First-principles data

TaN (space group P-6m2), (10-10) cleavage with Cr replacing Ta atoms at the fracture plane, WC-type structure, 2.95 Cr per nm² or 1 per 4 primitive cells of the plane, neutral cell, cut between atomic planes 1.70 Å apart, with N outermost on one side and Ta on the other / r2SCAN+rVV10 on r2SCAN geometries (remark: not checked against measurements; r2SCAN probably overstates the clean faces' magnetism) / change in unrelaxed cleavage energy per Cr atom with respect to the pristine crystal: -2.30 eV / ideal cleavage strength (rigid separation, estimated at the opening where the r2SCAN stress peaks): 52.8 GPa / relative shift of the maximum traction from the pure-crystal value, estimated at the opening of maximum traction in r2SCAN: -18.7 %